Simulation summary

Crystal & Symmetry & Functional & Remark & Result & lab value \\
\hline
triclinic Nb3 P8 Ta1 & P1, no. 1 & MACE-MPA-0 (machine-learned potential) & - & shear modulus (Hill average) 76.80 GPa; Young's modulus (Hill average) 198.5 GPa; highest zone-centre vibration of the computed cell 368.0 cm⁻¹; energy of mixing from NbP2 and TaP2 in the C2/m structure -5.256 meV/atom; Poisson's ratio (Hill average) 0.292; longitudinal speed of sound in a polycrystal 6.521 km/s & - \\
orthorhombic Cd4 In1 Mn1 Rh6 & Amm2, no. 38 & PET-OMat-S (machine-learned potential) & - & shear modulus (Hill average) 50.05 GPa; Young's modulus (Hill average) 133.8 GPa; highest zone-centre vibration of the computed cell 216.2 cm⁻¹; energy of mixing from MnRh6In5 and MnRh6Cd5 in the Cmmm structure -3.127 meV/atom; Poisson's ratio (Hill average) 0.337; longitudinal speed of sound in a polycrystal 4.409 km/s & - \\
CsScCdCl6 & P312 & PET-OMat-S (machine-learned potential) & - & shear modulus (Hill average) 5.57 GPa; Young's modulus (Hill average) 14.78 GPa; elastic constant C11 29.25 GPa; elastic constant C12 14.38 GPa; elastic constant C13 9.32 GPa; elastic constant C33 14.32 GPa & - \\
Co3Ni2AgAl15 & Cm & EAM (force field) & doubtful: it relaxed to a cell whose proportions differ from the given one's by over 8% & shear modulus (Hill average) 38.03 GPa; Young's modulus (Hill average) 100.5 GPa; highest zone-centre vibration of the computed cell 302.4 cm⁻¹; energy of mixing from CoNiAl5 and CoAgAl5 in the R3m structure 4.266 meV/atom; Poisson's ratio (Hill average) 0.322; longitudinal speed of sound in a polycrystal 5.897 km/s & - \\
rhombohedral Al2 In1 N7 Sc4 & R-3m, no. 166 & PBEsol & - & shear modulus (Hill average) 140.2 GPa; Young's modulus (Hill average) 346.3 GPa; elastic constant C11 422.6 GPa; elastic constant C12 130.8 GPa & - \\
NaAg3ZrSeS3 & R3m & HSE06 & - & shear modulus (Hill average) 13.37 GPa; Young's modulus (Hill average) 34.99 GPa; energy of mixing from NaAg3ZrSe4 and NaAg3ZrS4 in the P-43m structure -0.620 meV/atom; Poisson's ratio (Hill average) 0.309; longitudinal speed of sound in a polycrystal 3.361 km/s; transverse speed of sound in a polycrystal 1.768 km/s & - \\
palladosilicide (Pd2Si) & - & r2SCAN & doubtful & shear modulus (Hill average) 57.67 GPa; Poisson's ratio (Hill average) 0.364; longitudinal speed of sound in a polycrystal 5.340 km/s; transverse speed of sound in a polycrystal 2.470 km/s; elastic Debye temperature 342.8 K & Debye temperature = 337 K (calorimetric, low-temperature specific heat) \\
BiI2Br & P1 & HSE06+D3(BJ) & - & shear modulus (Hill average) 7.45 GPa; Young's modulus (Hill average) 19.04 GPa; highest zone-centre vibration of the computed cell 155.5 cm⁻¹; energy of mixing from BiBr3 and BiI3 in the R-3 structure 6.444 meV/atom; Poisson's ratio (Hill average) 0.277 & - \\
tetragonal N1 Pt1 Rh1 Sr2 & P4/mmm, no. 123 & PET-OMAD-S (machine-learned potential) & - & shear modulus (Hill average) 37.49 GPa; Young's modulus (Hill average) 97.13 GPa; elastic constant C11 123.5 GPa; elastic constant C12 28.74 GPa; elastic constant C13 35.33 GPa; elastic constant C33 337.5 GPa & - \\
trigonal Hf1 S2 Se8 Sn4 & P3m1, no. 156 & rVV10 & - & shear modulus (Hill average) 18.64 GPa; Young's modulus (Hill average) 47.48 GPa; elastic constant C11 100.2 GPa; elastic constant C12 28.19 GPa & - \\
tetragonal Hf1 Ni1 Si2 & P4/nmm, no. 129 & PET-OMat-S (machine-learned potential) & - & shear modulus (Hill average) 86.61 GPa; Young's modulus (Hill average) 215.6 GPa; elastic constant C11 236.1 GPa; elastic constant C12 93.39 GPa; elastic constant C13 97.86 GPa; elastic constant C33 217.0 GPa & - \\
orthorhombic Mn1 Ni5 & Cmmm, no. 65 & MACE-MPA-0 (machine-learned potential) & - & shear modulus (Hill average) 91.12 GPa; Young's modulus (Hill average) 234.6 GPa; Poisson's ratio (Hill average) 0.287; longitudinal speed of sound in a polycrystal 5.969 km/s; transverse speed of sound in a polycrystal 3.262 km/s; elastic Debye temperature 483.2 K & - \\
tetragonal Ru1 Si2 V2 & P4/mbm, no. 127 & PET-OMat-S (machine-learned potential) & - & shear modulus (Hill average) 84.85 GPa; Young's modulus (Hill average) 220.6 GPa; elastic constant C11 339.2 GPa; elastic constant C12 134.8 GPa; elastic constant C13 164.6 GPa; elastic constant C33 170.3 GPa & - \\
triclinic Co1 F8 Mg2 Zn1 & P-1, no. 2 & MACE-MPA-0 (machine-learned potential) & - & shear modulus (Hill average) 44.79 GPa; Young's modulus (Hill average) 116.0 GPa; highest zone-centre vibration of the computed cell 482.2 cm⁻¹; energy of mixing from Mg3CoF8 and Zn3CoF8 in the C2/m structure -1.246 meV/atom; Poisson's ratio (Hill average) 0.295; longitudinal speed of sound in a polycrystal 6.375 km/s & - \\
tetragonal Co1 Cu2 Ru1 Ti4 & P4mm, no. 99 & PET-OMat-S (machine-learned potential) & - & shear modulus (Hill average) 64.98 GPa; Young's modulus (Hill average) 169.8 GPa; elastic constant C11 217.0 GPa; elastic constant C12 119.3 GPa; elastic constant C13 108.0 GPa; elastic constant C33 209.9 GPa & - \\
orthorhombic Hg3 S1 Se2 & Cmc21, no. 36 & PET-OMAD-S (machine-learned potential) & - & shear modulus (Hill average) 13.25 GPa; Young's modulus (Hill average) 36.66 GPa; Poisson's ratio (Hill average) 0.383; longitudinal speed of sound in a polycrystal 2.968 km/s; transverse speed of sound in a polycrystal 1.292 km/s; elastic Debye temperature 143.7 K & - \\
orthorhombic As3 In5 P1 Sb1 & Imm2, no. 44 & PBEsol & - & shear modulus (Hill average) 25.42 GPa; Young's modulus (Hill average) 65.98 GPa; Poisson's ratio (Hill average) 0.298; Vickers hardness (empirical estimate) 3.839 GPa; longitudinal speed of sound in a polycrystal 4.013 km/s; transverse speed of sound in a polycrystal 2.153 km/s & - \\
triclinic Ge2 S1 Se7 Si1 Sn1 & P1, no. 1 & HSE06 & - & shear modulus (Hill average) 12.11 GPa; Young's modulus (Hill average) 29.58 GPa; energy of mixing from SnGe2SiSe8 and SnGe2SiS8 in the P2 structure -1.990 meV/atom; Poisson's ratio (Hill average) 0.221; longitudinal speed of sound in a polycrystal 2.837 km/s; transverse speed of sound in a polycrystal 1.697 km/s & - \\
Ag4Au4Al & Cm & PET-OMAD-S (machine-learned potential) & - & shear modulus (Hill average) 31.29 GPa; Young's modulus (Hill average) 86.99 GPa; highest zone-centre vibration of the computed cell 195.0 cm⁻¹; energy of mixing from Ag8Al and Au8Al in the I4/mmm structure -39.89 meV/atom; Poisson's ratio (Hill average) 0.390; longitudinal speed of sound in a polycrystal 3.535 km/s & - \\
orthorhombic Ag1 La2 Mg4 Pt1 & Amm2, no. 38 & PET-OMat-S (machine-learned potential) & - & shear modulus (Hill average) 20.67 GPa; Young's modulus (Hill average) 54.74 GPa; Poisson's ratio (Hill average) 0.324; longitudinal speed of sound in a polycrystal 3.718 km/s; transverse speed of sound in a polycrystal 1.895 km/s; elastic Debye temperature 217.8 K & - \\
HfNi4 & I4/m & SevenNet-l3i5 (machine-learned potential) & - & shear modulus (Hill average) 52.77 GPa; Young's modulus (Hill average) 144.6 GPa; elastic constant C11 246.8 GPa; elastic constant C12 148.9 GPa; elastic constant C13 163.7 GPa; elastic constant C33 221.0 GPa & - \\
tetragonal Au1 Ba2 Ge1 Ir1 & P4/nmm, no. 129 & PET-MAD-S 1.6 (machine-learned potential) & - & shear modulus (Hill average) 12.86 GPa; Young's modulus (Hill average) 34.48 GPa; elastic constant C11 80.25 GPa; elastic constant C12 31.22 GPa; elastic constant C13 18.02 GPa; elastic constant C33 46.55 GPa & - \\
orthorhombic Al4 Fe1 Y1 & Pmma, no. 51 & PET-OMat-S (machine-learned potential) & - & shear modulus (Hill average) 63.46 GPa; Young's modulus (Hill average) 155.0 GPa; Poisson's ratio (Hill average) 0.221; longitudinal speed of sound in a polycrystal 6.610 km/s; transverse speed of sound in a polycrystal 3.954 km/s; elastic Debye temperature 504.4 K & - \\
tetragonal Co1 Pt4 V5 & P4/mmm, no. 123 & SevenNet-0 (machine-learned potential) & - & shear modulus (Hill average) 64.07 GPa; Young's modulus (Hill average) 177.4 GPa; elastic constant C11 303.7 GPa; elastic constant C12 221.8 GPa; elastic constant C13 226.4 GPa; elastic constant C33 353.5 GPa & - \\